Crystal & Space group & Method & Mean distance d$_{avg}$ of the 12 nearest atoms from the Mg site [Å] \\
\hline
MgAl$_{5}$ & P2/m, No. 10 & DFT-PBE & 2.927 \\
Hf$_{4}$PtMg & C2/m, No. 12 & DFT-r2SCAN & 3.079 \\